Simulation summary

Formula & Case & Theory & Remark & ⁷¹Ga NMR quadrupolar coupling parameter C_Q [MHz] & Quadrupolar asymmetry parameter η_Q \\
\hline
amorphous InGaZnO4 of low density (5.24 g/cm³) & Ga atom (bonded to 4 O; to 5 O without the defect; 3.25 Å from the defect) at interstitial H (charge -1; as a hydroxyl; nearest metals Ga at 2.5 Å, In at 2.8 Å, Zn at 3.1 Å, Ga at 3.2 Å and Zn at 5.4 Å) & r²SCAN & such values missed their lab check; a learned potential made the glass; it may ionize in a larger cell; metals trap two of the electrons, and in HSE06 such forms are almost never as stable as charge +1; includes a lasting rearrangement of the glass; the sign means little, as η is near 1 & 21.8 & 0.95 \\